Simulation summary

ordered Ta1.25Nb0.75O3 [P1]
functional: DFT (r2SCAN)
max. principal κ_L (300 K, BTE, r2SCAN): 14.24 W/m·K
fraction of bulk lattice thermal conductivity retained at a grain size of 50 nm at room temperature (r2SCAN): 31 %

CaGeO3 wollastonite [P-1]
functional: DFT (r2SCAN)
max. principal κ_L (300 K, BTE, r2SCAN): 3.08 W/m·K

CaRe2N4 [Pnnm], temperature: 300
functional: DFT (r2SCAN)
max. principal κ_L (300 K, BTE, r2SCAN): 34.49 W/m·K
isotopically pure average lattice thermal conductivity at room temperature (r2SCAN, BTE): 25.16 W/m·K
r2SCAN BTE 4ph share of heat-carrying phonon scattering at room temperature: 4.2 %
phonon mean free path at which the normalized cumulative κ_L reaches 0.5 (BTE with r2SCAN, T = 300 K): 59.3 nm
κ_L along a at room temperature (BTE, r2SCAN): 5.31 W/m·K
lattice contribution to the thermal conductivity along b at room temperature (Boltzmann transport, r2SCAN meta-GGA): 34.07 W/m·K

SnGe2O6 [P-31m], temperature: 300
functional: DFT (r2SCAN)
max. principal κ_L (300 K, BTE, r2SCAN): 31.65 W/m·K
isotopically pure average lattice thermal conductivity at room temperature (r2SCAN, BTE): 32.18 W/m·K
r2SCAN BTE 4ph share of heat-carrying phonon scattering at room temperature: 2.0 %
phonon mean free path at which the normalized cumulative κ_L reaches 0.5 (BTE with r2SCAN, T = 300 K): 111.8 nm
κ_L along a at room temperature (BTE, r2SCAN): 30.55 W/m·K
lattice contribution to the thermal conductivity along b at room temperature (Boltzmann transport, r2SCAN meta-GGA): 30.55 W/m·K